Simulation summary

* a-Al2O3 with a surface OH coverage of 7.2 per nm², reaction O-H* + MoCp2H2 → O-MoH2(C5H5)* + CpH (MoCp2H2 = bis(cyclopentadienyl)dihydridomolybdenum) at a full inhibitor layer of aniline (bound by aniline + OH* → C6H6N* + H2O; 4.5 per nm²), 1.11 nm² supercell, gas pressure 10 Pa: transition-state theory on HSE06-D3(BJ)//r2SCAN+rVV10 (remark: not checked against measurements; from a constrained structure, not a true saddle; one patch of a glass that a learned potential made; the slab has a lower form; with estimated vibrations) log10 of the surface reaction rate constant relative to the adsorbed state, k in s⁻¹, T = 250 °C -60.4
* Al vacancy hopping along the symmetric Σ3 (112)[1-10] tilt boundary in CsCl-structure NiAl: PBEsol (remark: not checked against measurements) migration energy along [1-10] 1.56 eV, migration energy along [11-1] 2.00 eV, excess migration barrier over bulk for the easiest direction -0.34 eV, migration barrier in the easiest direction minus the bulk's, plus the segregation energy -0.72 eV
* orthorhombic Sn4La3 [Cmcm], structure optimized with r2SCAN, axes chosen so that c > b > a: PBEsol specific Sharvin conductance, (001) plane 0.231 ×10¹⁵ S/m², specific Sharvin conductance, (100) plane 0.215 ×10¹⁵ S/m², specific Sharvin conductance, (010) plane 0.164 ×10¹⁵ S/m², specific Sharvin conductance, (110) plane 0.213 ×10¹⁵ S/m², specific Sharvin conductance, (101) plane 0.219 ×10¹⁵ S/m², specific Sharvin conductance, (011) plane 0.186 ×10¹⁵ S/m²
* an isolated pair of neutral Li and Te atoms, lowest electronic state found, the interaction energy over the bare nuclei's repulsion: scalar-relativistic r2SCAN (remark: not checked against measurements) screening function at an interatomic distance of 0.8 Å 0.0303, screening function at an interatomic distance of 0.9 Å 0.0218, screening function at an interatomic distance of 1 Å 0.0160, screening function at an interatomic distance of 1.1 Å 0.0119, screening function at an interatomic distance of 1.2 Å 0.00890, screening function at an interatomic distance of 1.3 Å 0.00657
* beta-Si3N4, vanadium dopant on a silicon site, most stable configuration of each charge state: r²SCAN (remark: not checked against measurements) ΔV_rel (q = +1, EF = EV) 4.0 Å^3, relaxation volume ΔV_rel of the +1 charge state, Fermi energy at the conduction band edge 6.4 Å^3, dE_f/dε_∥ ((001) biaxial strain, tension positive, charge state +1, EF = E_VBM) -82 meV/%, dE_f/dε for uniaxial stress ∥ [100] (ε > 0 in tension, q = +1, EF = E_VBM, min. over orientations) -40 meV/%, upper limit over orientations of the formation energy vs. tensile strain slope, uniaxial stress along [100], charge +1, Fermi energy at the valence band edge -15 meV/%
* the product complex of the gas-phase ligand exchange AlCl3 + Al(N(CH3)2)3 → Al(N(CH3)2)Cl2 + Al(N(CH3)2)2Cl, singlet: r2SCAN-D4//ωB97X-D3(BJ) (remark: not checked against measurements) ΔH_298 with respect to the isolated reactants -290.1 kJ/mol
* gas-phase dissociation GaCl3(py) → GaCl3 + pyridine, py: pyridine: r2SCAN-D4//ωB97X-D3(BJ) (remark: not checked against measurements) ΔE_diss(0 K) 1.51 eV
* GaAs, arsenic-site vacancy, total magnetic moment 0 μB for q = +3 and 1 μB for q = +2: DD-r2SCAN (remark: one charge is never the lowest (negative U)) ΔQ (+3/+2) 4.77 amu^½ Å, max. atomic displacement, +3/+2 0.30 Å
* Ta(NMe2)5 adsorbed on Si(100)-(2×1), with one H on each dimer atom, non-dissociative adsorption, θ = 0.85 nm⁻²: ωB97M-V//r2SCAN+rVV10 (remark: not checked against measurements) Ead (negative values indicate attraction to the surface) -0.97 eV
* clean (100) surface of TiN, MoO2Br2 adsorbed on a full inhibitor layer of acetylacetone (enol) (bound by Hacac → C5H7O2* + ½ H2; 3.4 per nm²), in-plane cell area 1.78 nm²: r2SCAN+rVV10 (remark: its electronic state is in doubt; the adsorbed precursor is ionized, so this holds only at about one per cell) shortest distance from the molecule's O to an inhibitor's H 2.27 Å, precursor Mo height above the top non-hydrogen atom of the undisturbed layer 2.8 Å, net QTAIM (Bader) charge of the adsorbed species -0.69 e
* interstitial C at the asymmetric 48.9° grain boundary (1 -4 0)/(-10 -2 7) (Σ51) in bcc Mo, site ranked 104 of 123 from the most stable by a learned potential, 0.81 solute atoms per nm²: PBEsol (remark: not checked against measurements) segregation energy E_seg, referenced to the lowest-energy site in bulk Mo (negative means segregation is favorable) -0.16 eV
* hexagonal Pd2Si [P-62m], off-stoichiometric, +0.2 at.% Pd: RPBE + transition-state theory with r2SCAN vibrations (remark: the same calculation in r2SCAN missed its lab check on diffusion in compounds; the vibrations may not be converged with the k-points; a lower path may exist; may not be converged with the cell's size; the crystal distorts easily, so it may depend on the cell; may be far off, as the crystal is nearly unstable) log10[D_Si (cm² s⁻¹)] for net mass transport, not tracer diffusion, at 100 °C, ⊥ c -31.5, log10[D_Si (cm² s⁻¹)] for net mass transport, not tracer diffusion, at 300 °C, ⊥ c -22.3, log10[D_Si (cm² s⁻¹)] for net mass transport, not tracer diffusion, at 400 °C, ⊥ c -19.8
* the reaction CHCHC(O)CHC* + O* → CCHC(O)CHC* + OH* on Ru(0001): RPBE//rev-vdW-DF2 transition-state energy relative to the separately adsorbed reactants 1.48 eV
* ZnO, pair made of a zinc-site vacancy and a gallium dopant on a zinc site, charge +1, spin 1, about Cs symmetry, nucleus: Zn with 4 O at 1.93 to 2.01 Å, 2.01 Å from the atom with the most spin, mean of 2 alike: PBEsol on HSE06 geometries CQ(⁶⁷Zn) 8.79 MHz, Voronoi atomic spin population ρ 0.019 electrons
* gas-phase dissociative ionization e⁻ + MgH(OMe) → Mg(OMe) + H⁺ + 2 e⁻: B2GP-PLYP-D3(BJ)//ωB97X-D3(BJ) (remark: not checked against measurements) 0 K thermochemical threshold energy 16.44 eV
* TaCl5* on rutile TiO2(110) chlorinated with 2.6 on-top and 2.6 bridging Cl per nm², non-dissociative adsorption, θ = 0.87 nm⁻²: r2SCAN+rVV10 (remark: not checked against measurements; depends on the slab's thickness) Ead (negative values indicate attraction to the surface) -1.07 eV
* 4H-SiC, pair made of carbon on the silicon site and carbon on the silicon site, 4H polytype, charge +2, C1 symmetry, local vibrational mode: the highest of 4 found about its light atoms, mainly a stretch of C-C: RPBE at r2SCAN's lattice (remark: the structure may be metastable in r2SCAN; the structure changed as it relaxed; further local modes may be missing) ω_harm 1043 cm⁻¹
* gaseous BH(NH2), name: amidohydridoboron: ωB97M-V without VV10//ωB97X-D3(BJ) dipole moment 2.27 D
* Mg-Nb co-doped wurtzite GaN with 33.3% Mg and 16.7% Nb on the cation sites, no applied stress, one SQS realization with cell contents Ga24Mg16Nb8N48: PBEsol (remark: the same calculation in HSE06 missed its lab check) calculated energy gap (counting any defect levels) 1.3 eV
* rhombohedral GaInZnO4 [R3m], boron dopant on a gallium site, 1×10²⁰ cm⁻³ of off-center boron in the +2 charge state, ordered host model, no scattering by free electrons or holes: HSE06 (partly with r2SCAN force constants) + T-matrix and Boltzmann transport (remark: the same calculation in r2SCAN missed its lab check on dopants that give free carriers; the defect's scattering is probably a little low; the real, disordered material conducts heat much less well) κL (⊥ c, 300 K) 17.0 W m⁻¹ K⁻¹, κL ∥ c at 300 K 14.1 W m⁻¹ K⁻¹
* reactant complex (RC) of Al(CH3)3(g) + Si(OOH)(OSiH3)3(g) → Al(OOSi(OSiH3)3)(CH3)2(g) + CH4(g), singlet; second reactant: a molecular model of a hydroperoxide; surface modeled: silica: r2SCAN-D4//ωB97X-D3(BJ) (remark: not checked against measurements) ΔH_298 with respect to the isolated reactants -79.7 kJ/mol
* AlN(10-10), with one NH2 on each top Al and one H on each top N, band of the Mo-O stretch of O bonded to Mo (mixed with the bend of NH bonded to Al and Mo; the higher in wavenumber of 2 such; one mode per cell) at the reacting site after the step N-H* + MoO2Cl2 → N-MoO2Cl* + HCl, 0.9 nm² cell: r2SCAN+rVV10 (remark: not checked against measurements; the product may have lower forms) per-cell infrared absorption intensity for light polarized normal to the surface 4.2 km/mol
* gas-phase reaction Ir(MeCp)(chd) → Ir(MeCp) + chd, chd: 1,3-cyclohexadiene: r2SCAN-D4//PBE0-D3(BJ) (remark: not checked against measurements) BDE_298 453.4 kJ/mol
* gaseous TiBr2, name: titanium dibromide: ωB97M-V without VV10//ωB97X-D3(BJ) dipole moment 0.00 D